GGA-PBEsol run on InAlNSb (R3m, no. 160) finished: formation energy = 0.0 eV/atom